Calculated properties

We ran r2SCAN meta-GGA on SrCo2Ga2 in Fddd and found that its worst-axis resistivity scaling figure of merit ρ0 × λ is 165 ×10⁻¹⁶ Ω m².
We ran r2SCAN shifted to the HSE06 gap on Hg2CdF6 in P42/mnm and found that its absorption threshold for vertical transitions at α = 1 μm⁻¹ is 3.81 eV, its calculated blueshift of the absorption onset from the bandgap is 0.94 eV, its absorption threshold for vertical transitions at α = 10 μm⁻¹ is 5.13 eV, its optical absorption coefficient for vertical transitions at a wavelength of 589 nm is 0.00 per μm and its ideal solar conversion efficiency of a 0.5 micron thick PV cell without phonon-assisted absorption is 1.2 %.